formula & space group & system & functional & remark & result \\
\hline
Dy1 Hg1 & Pm-3m & - & MS0 & - & density of states within about 0.2 eV of the Fermi level 4.381 states/eV per atom; mean Fermi velocity 1.032 10⁵ m/s; spin polarisation near the Fermi level -87.34 %; largest spin moment on one atom 4.473 μB \\
In4 Mg4 Sn1 & I4/mmm & (001) surface plane, 4.4 Å slab & v2-sregTM & - & density of states within about 0.2 eV of the Fermi level 0.503 states/eV per atom \\
Pd2 Pt8 Rh1 & C2/m & (001) surface plane, 5.9 Å slab & HSE06 & - & density of states within about 0.2 eV of the Fermi level 0.830 states/eV per atom \\
Al1 Ir1 Mn2 & F-43m & - & PBEsol & doubtful & density of states within about 0.2 eV of the Fermi level 0.304 states/eV per atom; mean Fermi velocity 1.997 10⁵ m/s; spin polarisation near the Fermi level 97.36 %; shear modulus (Hill average) 116.1 GPa; Young's modulus (Hill average) 293.9 GPa; elastic constant C11 306.9 GPa \\
Au1 Zn1 Zr2 & P4/mmm & (110) surface plane, 6.6 Å slab & r2SCAN+SOC & - & density of states within about 0.2 eV of the Fermi level 1.075 states/eV per atom \\
Ni1 Pd3 & - & slab cut parallel to the (0001) plane, slab thickness of about 9 Å & LDA & - & density of states within about 0.2 eV of the Fermi level 1.967 states/eV per atom; spin polarisation near the Fermi level -62.94 %; largest spin moment on one atom 0.919 μB \\
Cr1 Mn1 V3 & Cmcm & (001) surface plane, 8.1 Å slab & PBEsol & - & density of states within about 0.2 eV of the Fermi level 0.927 states/eV per atom \\
CsCl-type LuCd & - & - & PBEsol & - & density of states within about 0.2 eV of the Fermi level 0.804 states/eV per atom; mean Fermi velocity 4.590 10⁵ m/s \\
Ag4Al3 & Immm & (100) surface, 6.1 Å film & r2SCAN & doubtful & density of states within about 0.2 eV of the Fermi level 0.383 states/eV per atom \\
Sc3HfC2Sb2 & P3m1 & (11-20) surface, 8.4 Å film & PBEsol & doubtful: this method may have relaxed the cell to another structure than the given one & density of states within about 0.2 eV of the Fermi level 0.556 states/eV per atom \\
KPtF6 & R-3 & (11-20) surface, 3.7 Å film & r2SCAN & - & density of states within about 0.2 eV of the Fermi level 1.710 states/eV per atom \\
Au1 Ba1 Sn1 & P6$_{3}$/mmc & (11-20) surface plane, 7.0 Å slab & r2SCAN+SOC & doubtful & density of states within about 0.2 eV of the Fermi level 1.038 states/eV per atom \\
Pt2Pd7 & P-31m & (11-20) surface, 9.5 Å film & HISS & - & density of states within about 0.2 eV of the Fermi level 0.925 states/eV per atom \\
Ag2 Br6 Rh1 & P-31m & two-dimensional structure, 1 monolayer & rVV10 & - & density of states within about 0.2 eV of the Fermi level 1.275 states/eV per atom \\
MnP-type RhGe & - & (001) surface plane, 12.9 Å slab & WC & - & density of states within about 0.2 eV of the Fermi level 0.473 states/eV per atom \\
PdAg2 & Pnma & (001) surface, 9.1 Å film & r2SCAN & - & density of states within about 0.2 eV of the Fermi level 0.310 states/eV per atom \\
Ti5Cu & Cmmm & (100) surface, 6.0 Å film & optB88-vdW & - & density of states within about 0.2 eV of the Fermi level 1.740 states/eV per atom \\
Co1 Ge1 Sc2 Si1 & C2/m & - & PBEsol & - & density of states within about 0.2 eV of the Fermi level 0.636 states/eV per atom; shear modulus (Hill average) 79.98 GPa; Young's modulus (Hill average) 197.5 GPa; Poisson's ratio (Hill average) 0.235; longitudinal speed of sound in a polycrystal 6.673 km/s; transverse speed of sound in a polycrystal 3.929 km/s \\
B2 C1 Ir2 La1 & I4/mmm & (100) surface plane, 9.6 Å slab & PBEsol & - & density of states within about 0.2 eV of the Fermi level 0.426 states/eV per atom \\
In1 Pd2 Pu2 & P4/mbm & (101) surface plane, 3.5 Å slab & PBEsol & not the ground state & density of states within about 0.2 eV of the Fermi level 4.415 states/eV per atom; spin polarisation near the Fermi level 89.75 %; largest spin moment on one atom 5.393 μB \\
Br6 Cs2 Ta1 & P-3m1 & (0001) surface plane, 12.5 Å slab & MS0 & - & density of states within about 0.2 eV of the Fermi level 1.268 states/eV per atom \\
Rh3NiGa2 & P4/mmm & (110) surface, 8.4 Å film & r2SCAN+rVV10 & - & density of states within about 0.2 eV of the Fermi level 0.543 states/eV per atom; largest spin moment on one atom 1.116 μB \\
Ge2 W1 & Pnma & (001) surface plane, 8.5 Å slab & PBEsol & - & density of states within about 0.2 eV of the Fermi level 0.488 states/eV per atom \\
Ge1 Mo3 Si5 & Imm2 & (010) surface plane, 9.6 Å slab & HSE06 & - & density of states within about 0.2 eV of the Fermi level 0.351 states/eV per atom \\
Sc5ZrIn4 & P4/mmm & - & LDA & - & density of states within about 0.2 eV of the Fermi level 0.837 states/eV per atom \\
Cr1 Ir1 Mn1 Si1 & F-43m & (110) surface plane, 4.1 Å slab & HSE06 & - & density of states within about 0.2 eV of the Fermi level 0.298 states/eV per atom; spin polarisation near the Fermi level -2.62 %; largest spin moment on one atom 4.419 μB \\
Co5 Fe4 & I4/mmm & (100) surface plane, 8.4 Å slab & PBEsol & - & density of states within about 0.2 eV of the Fermi level 0.920 states/eV per atom; spin polarisation near the Fermi level -64.78 %; largest spin moment on one atom 2.920 μB \\
Al1 O4 Sr2 & I4/mmm & (001) surface plane, 18.7 Å slab & rev-vdW-DF2 & - & density of states within about 0.2 eV of the Fermi level 1.078 states/eV per atom \\
Al1 C2 Mn4 Sn1 & P-6m2 & - & LDA & not the ground state & density of states within about 0.2 eV of the Fermi level 0.583 states/eV per atom; spin polarisation near the Fermi level -21.99 %; largest spin moment on one atom 2.166 μB \\
Ca5 La1 N4 & C2/m & - & HSEsol & - & density of states within about 0.2 eV of the Fermi level 0.128 states/eV per atom \\
Ta5Mo3 & P4/mmm & (110) surface, 6.8 Å film & HSE06 & - & density of states within about 0.2 eV of the Fermi level 0.702 states/eV per atom \\
ordered Ta$_{2}$W$_{0.5}$Mo$_{0.5}$ & P4/mmm & (110) surface plane, 9.1 Å slab & LDA & - & density of states within about 0.2 eV of the Fermi level 0.901 states/eV per atom \\